Computed values

- reaction Ru(EtCp)(dmpd)* + O* → Ru(CH3C(CH2)CC(CH2)CH3)(EtCp)* + OH* on Ru(10-11), dmpd: 2,4-dimethylpentadienyl: rev-vdW-DF2 (remark: this method puts whole depositions too far uphill) reaction energy (each species adsorbed separately) -2.50 eV
- bond scission of adsorbed CHNH that gives CNH* and H* on molybdenum (321): r2SCAN+rVV10//rev-vdW-DF2 (remark: not checked against measurements) reaction energy (each species adsorbed separately) -0.45 eV